Computed values

- CdI2-type MgBr2 (P-3m1), sheet, 1 layer: r2SCAN+D3(BJ) EA 1.98 eV
- tetragonal TiAg$_{4}$S$_{4}$(1 0 0) slab (#121), 8.8 Å thick film: DFT-PBE EA 4.75 eV
- HfZrS4 (C2/m), sheet, 1 layer: r2SCAN+D3(BJ) EA 5.19 eV
- karrooite (Ti$_{2}$MgO$_{5}$) (#63), (0 0 1) surface, 5.1 Å thick film: DFT (LDA) EA 3.79 eV
- rock-salt MgSe(1 1 0) slab (#225), 9.7 Å thick film: r2SCAN+D3(BJ) EA 3.59 eV
- hexagonal GaS (#186), nanosheet, 2 layers thick: HSE06@PBE EA 3.62 eV
- monoclinic TaInS$_{2}$Se$_{2}$ (#6), nanosheet, 3 layers thick: DFT-HSE06 (remark: doubtful) EA 5.54 eV
- rhombohedral Zn$_{2}$HgCd$_{2}$S$_{5}$(11-20) slab (#160), 6.0 Å thick film: DFT (LDA) EA 4.33 eV
- Si$_{3}$N$_{4}$, (0001) thin film, ≈7 Å thick, N → As substitution at the outermost N sites: DFT-PBEsol EA 4.20 eV
- monoclinic Ge$_{5}$SSe$_{2}$Te$_{2}$(0 1 0) slab (#8), 8.0 Å thick film: revTPSS EA 4.21 eV
- orthorhombic SnS(1 1 0) slab (#62), 7.5 Å thick film: DFT-PBEsol EA 4.14 eV [measured: SnS (Pnma): electron affinity = 3.65 eV (single crystal, 300 K, XPS and IPES)]
- h-GaTe, nanosheet, 3 layers thick: PBE+D3(BJ) EA 4.17 eV
- hexagonal MgS(10-10) slab (#186), 3.5 Å thick film: HSE06@PBE EA 3.37 eV
- tetragonal MoSrO$_{4}$(0 0 1) slab, 6.1 Å thick film: DFT-PBE EA 3.27 eV
- Zr$_{3}$SeS$_{5}$, nanosheet: DFT-PBE EA 5.41 eV
- CaZn2P2 (P-3m1), (11-20) surface, 8.0 Å film: DFT-HSE06 EA 2.55 eV